Calculated properties

When Mg6Zn4Se2TeS7 (space group No. 6) is calculated with r2SCAN, the theoretical band gap is 1.46 eV.
We ran PBEsol on palmierite-type Ba3Nb2O8 (P = 3 GPa) and found that its theoretical band gap is 4.62 eV.